Simulation summary

SrP8N14 (No. 63), T/K = 600 | r2SCAN | cubic anharmonic force as a percentage of the harmonic force at classical thermal displacements 16 | 4ph percentage of the scattering rate of heat-carrying modes 9 | tunnelling contribution as a percentage of thermal conductivity 8